DFT results

At the DFT-HSE06 level, Pb2CdSnSe4 in R3m (under uniaxial strain of +1.6% in the [0001] direction) shows a lattice constant a of 4.241 Å, a lattice constant c of 42.20 Å, a density of 7.286 g/cm³, a mean distance to the nearest neighbour of 2.956 Å, a shortest distance from Sn to its first shell of neighbours of 2.969 Å and a longest distance from Sn to its first shell of neighbours of 3.061 Å.
At the DFT-r2SCAN level, K2Po in I4/mmm shows a lattice constant a of 5.915 Å, a lattice constant c of 8.363 Å, a density of 3.260 g/cm³, a mean distance to the nearest neighbour of 3.622 Å and a mean distance from K to its 4 nearest neighbours of 3.622 Å.